- GaAl₃P₂As₂ (R3m, #160), neutral Ga vacancy (V_Ga), 32-atom cell, from the pure elements: SevenNet-l3i5+D3(BJ) (machine-learned potential) defect formation energy 3.2 eV
- LaOs2B2 (Fddd), neutral B vacancy, 30-atom cell, from the pure elements: HSE06 (remark: doubtful: it includes the strain energy of another functional's geometry) defect formation energy 3.7 eV
- In2Ga3PAs4 (Cm), neutral Ga vacancy (next to 2 As and 2 P), 30-atom cell, from the pure elements: r2SCAN (remark: doubtful) defect formation energy 4.0 eV
- Ti₄GeSi (P4/mcc, #124), neutral Ti vacancy (V_Ti), 24-atom cell, from the pure elements: LDA (remark: doubtful: it includes the strain energy of another functional's geometry) defect formation energy 4.0 eV
- Hf6FeNi (C2/m), neutral Fe vacancy, 32-atom cell, from the pure elements: MACE-MPA-0 (machine-learned potential) defect formation energy 1.0 eV
- TiCuAl6 (P4/mmm), neutral Al vacancy (next to 8 Al and 4 Cu), 32-atom cell, from the pure elements: PBEsol defect formation energy 0.6 eV
- intermetallic ZrPdZn₁₁ (P1̄, #2), neutral Zn vacancy (V_Zn) (next to 10 Zn), 26-atom cell, from the pure elements: HSE06 (remark: doubtful: it includes the strain energy of another functional's geometry) defect formation energy 0.7 eV
- Ca₄GeSe₅ (I4, #79), neutral Ge antisite on the Ca site (Ge_Ca), 30-atom cell, from the pure elements: vdW-DF3-opt2 (remark: doubtful: it includes the strain energy of another functional's geometry) defect formation energy 4.0 eV
- Ga₈P₇As (Cm, #8), neutral P vacancy (V_P) (site 7 of 7), 32-atom cell, from the pure elements: r2SCAN+rVV10 defect formation energy 3.8 eV
- KNaMg₂P₂ (potassium sodium magnesium phosphide) (P4mm, #99), neutral Mg vacancy (V_Mg), 24-atom cell, from the pure elements: HSE06 (remark: doubtful: it includes the strain energy of another functional's geometry) defect formation energy 3.9 eV
- NbWS₃Te (Pm, #6), neutral S vacancy (V_S) (site 3 of 3), 36-atom cell, from the pure elements: r2SCAN+D3(BJ) defect formation energy 3.4 eV
- Ag7Cu (I4/mmm), neutral Cu vacancy, 32-atom cell, Ag-rich: PBEsol defect formation energy 0.9 eV
- Pd5BiAs (P4/mmm), neutral Bi-on-Pd antisite (11-fold site), 28-atom cell, from the pure elements: optB88-vdW (remark: doubtful: it includes the strain energy of another functional's geometry) defect formation energy 2.8 eV
- Nb4WCr3N4 (P4mm), neutral Cr vacancy (site 3 of 3), 48-atom cell, from the pure elements: HSE06 (remark: doubtful: it includes the strain energy of another functional's geometry) defect formation energy 2.3 eV
- Ta₃NbMoS₁₀ (tantalum niobium molybdenum sulfide) (R3m, #160), neutral S vacancy (V_S) (site 6 of 10), 45-atom cell, from the pure elements: LDA (remark: doubtful: it includes the strain energy of another functional's geometry) defect formation energy 3.1 eV
- Zn₇SeTe₆ (R3m, #160), neutral Se antisite on the Te site (Se_Te) (site 5 of 6), 42-atom cell, from the pure elements: WC (remark: doubtful: it includes the strain energy of another functional's geometry) defect formation energy -0.4 eV